At the r²SCAN+rVV10 level, rhombohedral molybdenum difluoride dioxide in R3, rhombohedral shows a net magnetization of 0.0 μB per atom. At the r²SCAN level, orthorhombic Mg1 N4 Nb2 Zr1 in Pmma, orthorhombic shows a net magnetization of 0.0 μB per atom.